Computed values

Formula & System & Functional & Remark & Initial-state O 1s binding-energy shift (relative to its element's mean in the defect-free film) [eV] & Initial-state O 1s binding-energy shift (relative to the same atom without the defect) [eV] \\
\hline
amorphous indium zinc oxide with an atomic In:Zn ratio of 1:2 & O atom (bonded to 3 In and 1 Zn; 3.16 Å from the defect) at an O vacancy (charge +2; the missing O was bonded to 2 In and 2 Zn; nearest metals Zn at 2.1 Å, Zn at 2.3 Å, In at 2.4 Å, In at 2.4 Å and Zn at 2.8 Å) & DFT-r2SCAN & not checked against measurements; a learned potential made the glass; includes a lasting rearrangement of the glass; without the cell's charged background, about 0.2 eV higher per unit of positive charge; with the core hole its sign may differ & -0.42 & 0.11 \\
amorphous 2:1:3 indium-gallium-zinc oxide & O atom (bonded to 1 In, 1 Ga and 2 Zn; 3.19 Å from the defect) at an O vacancy holding one H (charge +1; as H on metal; the missing O was bonded to 2 In, 1 Ga and 1 Zn; nearest metals Ga at 1.7 Å, In at 2.2 Å, In at 2.5 Å, Zn at 2.5 Å and Ga at 3.2 Å) & DFT-r2SCAN & not checked against measurements; a learned potential made the glass; without the cell's charged background, about 0.2 eV higher per unit of positive charge; with the core hole its sign may differ & 0.28 & 0.11 \\
amorphous indium gallium oxide with an atomic In:Ga ratio of 1:1 & O atom (neighbours Ga at 1.98 Å (which has 5 O), In at 2.15 Å (6 O), In at 2.17 Å (6 O), In at 2.25 Å (5 O); 2.03 Å from the defect) at an O vacancy holding one H (charge +1; as H on metal; the missing O was bonded to 2 In and 2 Ga; nearest metals Ga at 1.6 Å, In at 2.2 Å, In at 2.3 Å, Ga at 2.6 Å and Ga at 3.6 Å) & DFT-r2SCAN & not checked against measurements; a learned potential made the glass; without the cell's charged background, about 0.2 eV higher per unit of positive charge; with the core hole its sign may differ & 0.24 & 0.78 \\
amorphous 1:4:1 indium-gallium-zinc oxide & O atom (bonded to 1 In and 2 Ga; 2.75 Å from the defect) at an O vacancy (charge +2; the missing O was bonded to 1 In, 2 Ga and 1 Zn; nearest metals In at 2.4 Å, Ga at 2.5 Å, Zn at 2.7 Å, Ga at 2.8 Å and Zn at 3.2 Å) & DFT-r2SCAN & not checked against measurements; a learned potential made the glass; includes a lasting rearrangement of the glass; without the cell's charged background, about 0.2 eV higher per unit of positive charge; with the core hole its sign may differ & -0.35 & 0.14 \\
amorphous indium gallium oxide with an atomic In:Ga ratio of 2:1 & O atom (bonded to 3 In and 1 Ga; 3.57 Å from the defect) at two interstitial H from a split H2 (charge 0; as one H on metal and a hydroxyl; the metals nearest to either H are In at 1.7 Å, Ga at 2.5 Å, In at 2.7 Å, In at 2.8 Å and In at 3.0 Å) & DFT-r2SCAN & not checked against measurements; a learned potential made the glass; with the core hole its sign may differ & 0.42 & 0.20 \\
amorphous 5:1:3 indium-gallium-zinc oxide & O atom (bonded to 3 In; 3.35 Å from the defect) at interstitial H (charge +1; as a hydroxyl; nearest metals In at 2.5 Å, In at 2.6 Å, Zn at 2.6 Å, In at 2.7 Å and Zn at 2.7 Å) & DFT-r2SCAN & not checked against measurements; a learned potential made the glass; without the cell's charged background, about 0.2 eV higher per unit of positive charge; with the core hole its sign may differ & -0.20 & 0.14 \\
amorphous indium gallium oxide with an atomic In:Ga ratio of 3:1 & O atom (bonded to 4 In; 3.90 Å from the defect) at an O vacancy (charge +2; the missing O was bonded to 4 In; nearest metals In at 2.5 Å, In at 2.6 Å, In at 2.7 Å, In at 2.8 Å and Ga at 2.9 Å) & DFT-r2SCAN & not checked against measurements; a learned potential made the glass; without the cell's charged background, about 0.2 eV higher per unit of positive charge; with the core hole its sign may differ & 0.20 & -0.07 \\
amorphous indium zinc oxide with an atomic In:Zn ratio of 1:5 & O atom (bonded to 3 In and 1 Zn; 2.78 Å from the defect) at an O vacancy holding one H (charge +1; as H on metal; the missing O was bonded to 2 In and 2 Zn; nearest metals Zn at 2.0 Å, In at 2.2 Å, Zn at 2.3 Å, In at 2.4 Å and In at 2.8 Å) & DFT-r2SCAN & not checked against measurements; a learned potential made the glass; without the cell's charged background, about 0.2 eV higher per unit of positive charge; with the core hole its sign may differ & 0.27 & 0.35 \\
a-InGaZnO4 (cooling rate 3 K/ps) & O atom (bonded to 2 Ga and 2 Zn; 3.95 Å from the defect) at an O vacancy holding one H (charge -1; as H on metal; the missing O was bonded to 1 In, 1 Ga and 1 Zn; nearest metals Ga at 1.6 Å, In at 1.9 Å, Zn at 1.9 Å, Ga at 3.2 Å and In at 3.5 Å) & DFT-r2SCAN & not checked against measurements; a learned potential made the glass; metals trap two of the electrons, and in HSE06 such forms are almost never as stable as charge +1; includes a lasting rearrangement of the glass; without the cell's charged background, about 0.2 eV higher per unit of positive charge; with the core hole its sign may differ & 0.72 & 0.04 \\
amorphous 3:1:2 indium-gallium-zinc oxide & O atom (bonded to 2 In and 2 Zn; 3.91 Å from the defect) at interstitial H (charge +1; as a hydroxyl; nearest metals Zn at 2.4 Å, In at 2.5 Å, Zn at 2.7 Å, In at 2.8 Å and Ga at 2.8 Å) & DFT-r2SCAN & not checked against measurements; a learned potential made the glass; without the cell's charged background, about 0.2 eV higher per unit of positive charge; with the core hole its sign may differ & 0.48 & 0.08 \\
amorphous 2:3:1 indium-gallium-zinc oxide & O atom (bonded to 1 In and 2 Ga; to 3 Ga without the defect; 2.46 Å from the defect) at interstitial H (charge -1; as a hydroxyl; nearest metals Ga at 2.4 Å, Ga at 2.5 Å, In at 2.6 Å, Ga at 2.7 Å and In at 2.9 Å) & DFT-r2SCAN & not checked against measurements; a learned potential made the glass; it may ionize in a larger cell; metals trap two of the electrons, and in HSE06 such forms are almost never as stable as charge +1; without the cell's charged background, about 0.2 eV higher per unit of positive charge; with the core hole its sign may differ & -0.27 & 0.12 \\
amorphous In-Ga-Zn oxide (In:Ga:Zn = 3:2:1) & O atom (bonded to 2 In, 1 Ga and 1 Zn; to 1 In, 1 Ga and 1 Zn without the defect; 3.67 Å from the defect) at interstitial H (charge +1; as a hydroxyl; nearest metals Ga at 2.5 Å, In at 2.7 Å, Zn at 2.8 Å, Ga at 3.1 Å and In at 3.1 Å) & DFT-r2SCAN & not checked against measurements; a learned potential made the glass; includes a lasting rearrangement of the glass; without the cell's charged background, about 0.2 eV higher per unit of positive charge; with the core hole its sign may differ & 0.40 & 0.90 \\